Calculated properties

r²SCAN+rVV10 gives Lu2Ir2Bi in I4/mmm, no. 139 a density of 13.70 g/cm³, a cohesive energy of 5.87 eV/atom and a states at Fermi level of 0.56 per eV per atom.
r²SCAN gives KNaMoO4 in Pnma, no. 62 a density of 2.89 g/cm³, an energy above competing phases of 27 meV/atom and a cohesive energy of 4.94 eV/atom.
r²SCAN gives ScMg2Al20 in Amm2, no. 38 a density of 2.75 g/cm³, an energy above competing phases of 25 meV/atom, a cohesive energy of 3.51 eV/atom and a states at Fermi level of 0.35 per eV per atom.
r²SCAN+rVV10 gives TlAlSi2As4 in C2/m, no. 12 a density of 4.68 g/cm³, an energy above competing phases of 43 meV/atom and a cohesive energy of 3.67 eV/atom.
r²SCAN predicts that Ru2Pd2Pt in P-3m1, no. 164 has a density of 14.04 g/cm³, a cohesive energy of 5.28 eV/atom and a states at Fermi level of 1.362 per eV per atom.
r²SCAN predicts that NbCo2B in Cmcm, no. 63 has a density of 8.43 g/cm³, an energy above competing phases of 45 meV/atom, a cohesive energy of 5.90 eV/atom and a states at Fermi level of 0.36 per eV per atom.
r²SCAN gives CaY2CF4 in R3m, no. 160 a density of 4.10 g/cm³, an energy above competing phases of 250 meV/atom and a cohesive energy of 5.71 eV/atom.
GGA-PBE gives PtIn2 in Fm-3m, no. 225 a density of 10.38 g/cm³, an energy above competing phases of -36 meV/atom, a cohesive energy of 3.86 eV/atom and a states at Fermi level of 0.41 per eV per atom. When PtIn2 (Fm-3m) is measured, the density is 10.94 g/cm³ (damiaoite).